First-principles data

## rhombohedral LiAlSiAs₂ (space group R3m)
r2SCAN results
calculated electronic band gap: 0.69 eV

## monoclinic (OF₂)(CF₄) (space group Cm)
HSE06 results
calculated electronic band gap: 6.17 eV

## orthorhombic Sc₄Se₃S (space group Cmmm)
r2SCAN+rVV10 results
calculated electronic band gap: 0.00 eV

## RbGaS2 (space group C2/c)
r2SCAN results
calculated electronic band gap: 3.13 eV

## B4O3N2 (space group Fmm2)
HSE06 results
calculated electronic band gap: 5.59 eV

## orthorhombic KBaSr₂Ca₄Nb₈O₂₄ (space group Pmmm)
r2SCAN results
calculated electronic band gap: 0.00 eV

## trigonal Zr₃VBeB₇ (zirconium vanadium beryllium boride) (space group P3m1)
r2SCAN results
calculated electronic band gap: 0.00 eV

## Tl2HgS2 (space group Pnnm)
HSE06 results
calculated electronic band gap: 1.59 eV

## cubic CsReO₄ (cesium rhenium oxide) (space group P2₁3)
PBE0 results
calculated electronic band gap: 7.10 eV

## LiCuH2 (space group R-3m)
DD-r2SCANH with spin-orbit coupling results
calculated electronic band gap: 1.12 eV

## tetragonal Zr₃Al₂ intermetallic (space group P4/mbm)
r2SCAN results
calculated electronic band gap: 0.00 eV
experiment: Zr3Al2 (P42/mnm): band gap = 0 eV (metallic, no gap)

## chalcopyrite BeCN₂
HSEsol results
calculated electronic band gap: 5.08 eV

## orthorhombic ScAlSi (scandium aluminum silicide) (space group Cmcm)
r2SCAN results
calculated electronic band gap: 0.00 eV

## rhombohedral SrHfS₃ (strontium hafnium sulfide) (space group R-3)
HSE06 results
calculated electronic band gap: 3.40 eV

## Ge4Te3Se (space group P63mc)
HSE06 results
calculated electronic band gap: 0.28 eV

## orthorhombic BiScO₃ (bismuth scandium oxide) (space group Pnma)
HSE06 results
calculated electronic band gap: 4.02 eV